[r²SCAN+rVV10] triclinic C18H14OS2 [#2]: number of 2p electrons per carbon atom in filled states = 2.8, normalized first moment of the occupied C 2p projected density of states about the VBM = -5.10 eV, number of 1s electrons per hydrogen atom in filled states = 0.7, normalized first moment of the occupied H 1s projected density of states about the VBM = -5.87 eV, number of 2p electrons per oxygen atom in filled states = 4.2, normalized first moment of the occupied O 2p projected density of states about the VBM = -6.05 eV
[r2SCAN] monoclinic Y6CO5 [#12]: number of 4d electrons per yttrium atom in filled states = 1.8, DOS-weighted average of E − E_F over occupied Y 4d states = -4.05 eV, number of 2p electrons per carbon atom in filled states = 3.3, DOS-weighted average of E − E_F over occupied C 2p states = -3.04 eV, number of 2p electrons per oxygen atom in filled states = 4.9, DOS-weighted average of E − E_F over occupied O 2p states = -6.50 eV
[r2SCAN] tetragonal La2Sc2CSb2 [#139]: number of 5d electrons per lanthanum atom in filled states = 2.2, number of 4f electrons per lanthanum atom in filled states = 0.2, DOS-weighted average of E − E_F over occupied La 4f states = -1.95 eV, number of 3d electrons per scandium atom in filled states = 1.7, number of 2p electrons per carbon atom in filled states = 3.4, DOS-weighted average of E − E_F over occupied C 2p states = -2.47 eV
[r2SCAN] tetragonal LaCu3Si [#107]: number of 5d electrons per lanthanum atom in filled states = 2.4, DOS-weighted average of E − E_F over occupied La 5d states = -2.58 eV, number of 4f electrons per lanthanum atom in filled states = 0.2, DOS-weighted average of E − E_F over occupied La 4f states = -2.10 eV, number of 3d electrons per copper atom in filled states = 9.7, DOS-weighted average of E − E_F over occupied Cu 3d states = -3.22 eV